First-principles data

r2SCAN+rVV10 run on rhombohedral GeSb2S4 (R3m, no. 160), under 3 GPa finished: cell volume per atom = 22 Å³ per atom
DFT (r2SCAN) run on orthorhombic Ga3PSb2 (Imm2, no. 44), (010)-plane biaxial strain: -1.2% finished: lowest optical phonon frequency at Γ (imaginary shown as negative) = 73.93 cm⁻¹
DFT-PBEsol run on tetragonal ZrHfS4 (P-4m2, no. 115) finished: calculated direct band gap = 0.742 eV
DFT-PBEsol run on rhombohedral AlScO3 (R-3c, no. 167) finished: ρ = 4.228 g/cc, average nearest-neighbor distance ⟨d_NN⟩ = 1.912 Å, a-axis lattice constant = 5.124 Å, cell length c = 12.43 Å, avg. NN distance at the Sc site (3 neighbors) = 2.028 Å [measured: AlScO3 (perovskite, Pnma): density 4.28 g/cm³]
DFT-PBEsol run on Au5CuSn2 (Pmm2) finished: formation energy = -0.1 eV/atom
DFT (r2SCAN) run on B2 TiCo (Pm-3m, no. 221) finished: cell volume per atom = 13 Å³ per atom
DFT-PBEsol run on tetragonal HfBaO2Cl2 (P4mm, no. 99) finished: cell volume per atom = 19 Å³ per atom
DFT-PBEsol run on orthorhombic TaTiS4 (Cmmm, no. 65) finished: formation energy = -1.1 eV/atom